Calculations on K2Cd(N3)4 (space group C2/m) with r²SCAN shifted to the HSE06 gap yield a long-wavelength refractive index of 1.81, an electronic contribution to the dielectric constant of 3.26, a refractive index at a wavelength of 589 nm of 1.85, a long-wavelength refractive-index anisotropy of 0.860, an optical birefringence at 589 nm of 0.939 and a direct absorption edge (α = 1 μm⁻¹) of 4.47 eV.
With r²SCAN shifted to the HSE06 gap, we obtain for Li₃FeCuH₆ (space group R3̄m, No. 166) a long-wavelength refractive index of 2.07, an electronic contribution to the dielectric constant of 4.28, a refractive index at a wavelength of 589 nm of 2.17, a long-wavelength refractive-index anisotropy of 0.231, an optical birefringence at 589 nm of 0.285 and an Abbe number of 14.
With r²SCAN shifted to the HSE06 gap, we obtain for CuGaSeS (space group I212121) a long-wavelength refractive index of 2.71, an electronic contribution to the dielectric constant of 7.33, a refractive index at a wavelength of 589 nm of 3.03, a long-wavelength refractive-index anisotropy of 0.015, an optical birefringence at 589 nm of 0.056 and a direct absorption edge (α = 1 μm⁻¹) of 1.83 eV.
Calculations on BaPdNpO6 (space group P-31c) with r²SCAN shifted to the HSE06 gap yield a long-wavelength refractive index of 2.20, an electronic contribution to the dielectric constant of 4.85, a refractive index at a wavelength of 589 nm of 2.31, a long-wavelength refractive-index anisotropy of 0.207, an optical birefringence at 589 nm of 0.254 and an Abbe number of 13.
With r²SCAN shifted to the HSE06 gap, we obtain for Ra₂OsH₆ (space group Fm3̄m, No. 225) a long-wavelength refractive index of 2.06, an electronic contribution to the dielectric constant of 4.23, a refractive index at a wavelength of 589 nm of 2.12, an Abbe number of 23, a direct absorption edge (α = 1 μm⁻¹) of 3.37 eV and a calculated E_onset − Eg of 0.43 eV.
Calculations on KPdAsS₄ (space group I4/mcm, No. 140) with r²SCAN+rVV10 shifted to the HSE06 gap yield a long-wavelength refractive index of 2.23, an electronic contribution to the dielectric constant of 4.96, a refractive index at a wavelength of 589 nm of 2.36, a long-wavelength refractive-index anisotropy of 0.464, an optical birefringence at 589 nm of 0.574 and a direct absorption edge (α = 1 μm⁻¹) of 3.14 eV.
Calculations on Ca₂ZrVO₆ (space group C2/m, No. 12) with r²SCAN+U shifted to the HSE06 gap yield a long-wavelength refractive index of 2.11, an electronic contribution to the dielectric constant of 4.47, a refractive index at a wavelength of 589 nm of 2.18, a long-wavelength refractive-index anisotropy of 0.088, an optical birefringence at 589 nm of 0.103 and a direct absorption edge (α = 1 μm⁻¹) of 2.97 eV.
Calculations on K2ZrGeS5 (space group Cmc21) with r²SCAN+rVV10 shifted to the HSE06 gap yield a long-wavelength refractive index of 2.25, an electronic contribution to the dielectric constant of 5.08, a refractive index at a wavelength of 589 nm of 2.39, a long-wavelength refractive-index anisotropy of 0.111, an optical birefringence at 589 nm of 0.115 and a direct absorption edge (α = 1 μm⁻¹) of 1.95 eV.